Relaxed structures from a DFT study of the etch step *Zn + *OH + HI(g) → *Zn-I + H2O(g) (HI turning OH into H2O) on hydroxylated wurtzite ZnO(10-10), with 3.0 terminal OH, 3.0 bridging OH and 3.0 H2O per nm²

They can include metastable forms, forms that only their symmetry keeps from distorting, and reference structures, such as a clean host or a free molecule. Many lattices were held, and may come from another functional. Learned potentials proposed many of the starting structures, and made any amorphous part.

A slab (31 H, 1 I, 79 O and 64 Zn atoms), relaxed in r2SCAN+rVV10 with the first 88 atoms held:
175
Lattice="12.9027 0 0 0 10.3924 0 0 0 30" pbc="T T F"
H 1.854 4.167 6.003
H 8.318 4.17 6.008
H 1.847 9.373 6
H 8.319 9.37 6.009
H 6.069 4.037 6.57
H 12.515 4.037 6.569
H 6.075 9.238 6.571
H 12.516 9.236 6.568
O 1.286 4.004 6.761
O 5.088 4.026 6.765
O 7.744 4.007 6.762
O 11.533 4.026 6.764
O 1.282 9.206 6.76
O 5.092 9.226 6.764
O 7.748 9.205 6.763
O 11.533 9.224 6.76
H 4.942 3.122 7.176
H 11.389 3.121 7.174
H 4.946 8.321 7.171
H 11.388 8.32 7.169
H 1.544 2.453 7.562
H 7.999 2.456 7.565
H 1.546 7.647 7.561
H 8.002 7.651 7.565
O 4.84 1.925 8.349
O 11.291 1.925 8.347
Zn 1.596 5.087 8.326
Zn 8.048 5.091 8.327
O 4.842 7.121 8.347
O 11.292 7.121 8.347
Zn 1.596 10.286 8.326
Zn 8.048 10.287 8.33
Zn 4.858 0.016 8.388
Zn 11.308 0.016 8.384
O 1.598 1.9 8.387
O 8.049 1.902 8.39
Zn 4.858 5.212 8.388
Zn 11.308 5.212 8.388
O 1.599 7.095 8.386
O 8.051 7.097 8.39
Zn 3.285 2.573 9.286
Zn 6.37 2.577 9.334
Zn 9.738 2.574 9.288
Zn 12.822 2.575 9.333
O 3.223 4.545 9.29
O 9.675 4.546 9.292
Zn 3.287 7.769 9.285
Zn 6.372 7.772 9.333
Zn 9.739 7.77 9.288
Zn 12.823 7.772 9.332
O 3.223 9.742 9.289
O 9.676 9.742 9.292
O 0.008 4.541 9.365
O 6.46 4.542 9.366
O 0.007 9.737 9.365
O 6.46 9.737 9.367
O 3.217 1.942 11.145
O 9.669 1.943 11.146
O 3.217 7.139 11.144
O 9.669 7.139 11.147
O 0 1.941 11.18
O 6.451 1.942 11.182
Zn 0.002 5.164 11.217
Zn 3.221 5.161 11.169
Zn 6.453 5.164 11.218
Zn 9.673 5.161 11.171
O 0 7.138 11.18
O 6.451 7.138 11.181
Zn 0.001 10.359 11.217
Zn 3.221 10.357 11.169
Zn 6.452 10.36 11.218
Zn 9.673 10.357 11.171
Zn 1.617 2.58 12.08
Zn 4.825 2.576 12.082
Zn 8.068 2.58 12.08
Zn 11.278 2.576 12.082
O 1.624 4.546 12.136
O 4.824 4.545 12.131
O 8.075 4.546 12.136
O 11.277 4.545 12.132
Zn 1.617 7.776 12.079
Zn 4.826 7.771 12.081
Zn 8.068 7.777 12.08
Zn 11.279 7.772 12.082
O 1.624 9.742 12.136
O 4.824 9.74 12.131
O 8.075 9.743 12.136
O 11.276 9.74 12.132
O 1.604 1.948 13.954
O 4.847 1.944 13.951
O 8.063 1.963 13.95
O 11.313 1.951 13.966
Zn 1.613 5.192 13.989
Zn 4.858 5.192 13.979
Zn 8.071 5.189 13.988
Zn 11.287 5.191 13.979
O 1.597 7.168 13.963
O 4.834 7.167 13.966
O 8.048 7.158 13.953
O 11.301 7.167 13.966
Zn 1.615 10.374 14.004
Zn 4.827 10.364 13.994
Zn 8.049 10.386 13.987
Zn 11.298 10.371 13.99
Zn 0.017 2.569 14.938
Zn 3.225 2.57 14.877
Zn 6.453 2.574 14.908
Zn 9.681 2.578 14.882
O 3.235 4.542 14.871
O 12.899 4.542 14.896
O 6.464 4.554 14.921
O 9.679 4.552 14.908
Zn 0.001 7.772 14.95
Zn 3.211 7.77 14.912
Zn 6.451 7.775 14.928
Zn 9.664 7.775 14.888
O 9.667 9.749 14.895
O 6.45 9.753 14.932
O 0.01 9.761 14.984
O 3.211 9.751 14.973
O 3.247 1.953 16.73
O 9.679 1.958 16.732
Zn 3.344 5.137 16.722
O 9.661 7.14 16.731
Zn 9.704 10.384 16.742
Zn 3.395 0.019 16.803
Zn 12.75 0.031 16.814
O 0.041 1.983 16.845
O 6.478 1.953 16.775
Zn 12.795 5.13 16.758
Zn 6.418 5.186 16.779
Zn 9.752 5.177 16.76
O 3.22 7.115 16.751
O 12.886 7.112 16.811
O 6.455 7.156 16.802
Zn 6.41 10.374 16.803
O 1.615 4.538 17.566
Zn 4.865 2.625 17.717
O 4.872 4.534 17.724
O 8.081 4.504 17.712
Zn 4.819 7.805 17.738
Zn 11.263 7.811 17.721
O 8.072 9.693 17.723
O 11.219 9.716 17.724
Zn 1.677 2.538 17.818
Zn 8.084 2.502 17.773
Zn 11.272 2.611 17.755
O 11.272 4.519 17.76
Zn 1.619 7.384 17.839
Zn 8.078 7.69 17.785
O 4.888 9.711 17.769
H 1.683 5.007 18.456
H 8.131 5.068 18.535
H 8.119 10.265 18.542
I 1.577 9.803 18.82
H 11.133 0.507 18.942
H 4.787 5.682 18.883
H 11.188 5.71 18.919
H 4.747 0.622 19.08
O 8.349 1.397 19.331
O 10.991 1.413 19.346
O 4.629 6.575 19.332
O 8.389 6.589 19.34
O 11.046 6.616 19.335
O 4.734 1.557 19.4
O 1.971 6.275 19.403
H 10.005 1.431 19.535
H 10.064 6.626 19.537
H 3.757 1.811 19.631
O 2.34 2.381 19.602
H 3.66 6.525 19.566
H 7.744 1.554 20.063
H 2.233 3.175 20.132
H 1.381 6.445 20.144
H 7.814 6.744 20.096

A slab (31 H, 1 I, 79 O and 64 Zn atoms), relaxed in r2SCAN+rVV10 with the first 88 atoms held:
175
Lattice="12.9027 0 0 0 10.3924 0 0 0 30" pbc="T T F"
H 1.854 4.167 6.003
H 8.318 4.17 6.008
H 1.847 9.373 6
H 8.319 9.37 6.008
H 6.069 4.037 6.57
H 12.515 4.037 6.569
H 6.075 9.238 6.571
H 12.517 9.236 6.568
O 1.286 4.003 6.761
O 5.088 4.026 6.765
O 7.744 4.007 6.762
O 11.533 4.026 6.764
O 1.282 9.206 6.76
O 5.092 9.226 6.764
O 7.747 9.205 6.763
O 11.533 9.224 6.76
H 4.942 3.122 7.176
H 11.389 3.121 7.174
H 4.946 8.321 7.171
H 11.388 8.32 7.169
H 1.544 2.453 7.562
H 7.999 2.456 7.565
H 1.546 7.647 7.561
H 8.002 7.651 7.565
O 4.84 1.925 8.349
O 11.291 1.925 8.347
Zn 1.596 5.087 8.326
Zn 8.048 5.091 8.327
O 4.841 7.121 8.347
O 11.292 7.121 8.347
Zn 1.595 10.286 8.326
Zn 8.048 10.287 8.33
Zn 4.858 0.016 8.387
Zn 11.307 0.016 8.384
O 1.598 1.899 8.387
O 8.049 1.902 8.389
Zn 4.857 5.212 8.388
Zn 11.308 5.212 8.388
O 1.599 7.095 8.386
O 8.051 7.097 8.39
Zn 3.285 2.573 9.286
Zn 6.37 2.577 9.334
Zn 9.738 2.574 9.289
Zn 12.822 2.575 9.333
O 3.223 4.545 9.29
O 9.675 4.546 9.292
Zn 3.287 7.769 9.285
Zn 6.372 7.772 9.333
Zn 9.739 7.77 9.288
Zn 12.823 7.772 9.332
O 3.223 9.742 9.289
O 9.676 9.742 9.292
O 0.008 4.541 9.365
O 6.46 4.542 9.366
O 0.007 9.737 9.365
O 6.46 9.737 9.367
O 3.217 1.942 11.145
O 9.669 1.943 11.146
O 3.217 7.139 11.144
O 9.669 7.139 11.147
O 0 1.941 11.18
O 6.451 1.942 11.181
Zn 0.002 5.164 11.217
Zn 3.221 5.161 11.169
Zn 6.453 5.164 11.218
Zn 9.673 5.161 11.171
O 0 7.138 11.18
O 6.451 7.138 11.181
Zn 0.001 10.359 11.217
Zn 3.221 10.357 11.169
Zn 6.452 10.36 11.218
Zn 9.673 10.357 11.171
Zn 1.617 2.58 12.08
Zn 4.825 2.575 12.082
Zn 8.068 2.58 12.08
Zn 11.278 2.576 12.082
O 1.624 4.546 12.136
O 4.824 4.545 12.131
O 8.075 4.546 12.136
O 11.277 4.545 12.132
Zn 1.617 7.776 12.079
Zn 4.826 7.771 12.081
Zn 8.068 7.777 12.08
Zn 11.279 7.772 12.082
O 1.623 9.742 12.136
O 4.824 9.74 12.131
O 8.075 9.743 12.136
O 11.276 9.74 12.132
O 8.063 7.155 13.95
O 1.604 1.962 13.957
O 4.84 1.958 13.957
O 8.053 1.961 13.954
O 11.294 1.958 13.957
Zn 1.616 5.186 13.995
Zn 4.836 5.182 13.988
Zn 8.066 5.185 13.992
Zn 11.3 5.178 13.989
O 1.611 7.157 13.963
O 4.837 7.156 13.964
O 11.306 7.152 13.96
Zn 1.614 10.38 13.995
Zn 4.837 10.375 13.987
Zn 8.067 10.384 13.992
Zn 11.294 10.376 13.987
Zn 3.221 2.588 14.883
Zn 6.45 2.566 14.92
Zn 9.669 2.577 14.89
Zn 12.899 2.578 14.917
O 6.453 4.545 14.917
O 0.011 4.558 14.944
O 3.224 4.567 14.941
O 9.679 4.551 14.91
Zn 0.005 7.764 14.933
Zn 3.22 7.762 14.916
Zn 6.46 7.78 14.901
Zn 9.68 7.771 14.888
O 0.004 9.743 14.925
O 3.225 9.737 14.914
O 9.677 9.745 14.91
O 6.456 9.758 14.93
O 9.667 1.943 16.734
O 3.24 1.957 16.727
O 9.682 7.145 16.735
O 12.888 1.946 16.788
O 6.457 1.963 16.803
Zn 3.308 5.184 16.801
Zn 6.413 5.173 16.769
Zn 9.764 5.179 16.763
Zn 12.829 5.183 16.809
O 6.467 7.146 16.763
O 0.02 7.155 16.821
O 3.215 7.153 16.797
Zn 3.329 10.381 16.757
Zn 6.403 10.38 16.796
Zn 9.762 10.368 16.762
Zn 12.822 10.364 16.785
Zn 1.623 2.434 17.741
Zn 4.832 2.627 17.726
Zn 11.267 2.613 17.725
O 1.622 4.458 17.704
O 8.08 4.499 17.697
Zn 4.862 7.823 17.709
O 1.631 9.742 17.667
O 8.079 9.692 17.704
Zn 8.086 2.498 17.784
O 4.861 4.546 17.764
O 11.291 4.522 17.757
Zn 1.624 7.739 17.802
Zn 8.082 7.686 17.761
Zn 11.277 7.804 17.761
O 4.854 9.729 17.754
O 11.289 9.715 17.754
H 8.118 5.084 18.513
H 1.678 10.271 18.512
H 8.131 10.251 18.53
H 1.622 4.845 18.603
H 4.747 0.534 18.931
H 11.196 0.511 18.926
H 4.954 5.673 18.863
H 11.143 5.713 18.967
O 1.95 1.408 19.336
O 4.596 1.439 19.34
O 8.389 1.39 19.334
O 11.047 1.418 19.336
O 5.022 6.588 19.32
O 8.32 6.566 19.314
O 10.961 6.619 19.353
H 3.61 1.447 19.533
H 10.063 1.425 19.533
H 9.976 6.615 19.534
H 4.214 6.663 19.864
H 7.67 6.691 20.013
H 1.37 1.568 20.088
H 7.828 1.551 20.1
I 1.673 6.907 20.23
